Computed values

Sc2NiAs (space group Amm2, No. 38), (001) surface / the study of adsorption in HSE06 (starting from r2SCAN's structures) / adsorption energy of O by HSE06 -2.21 eV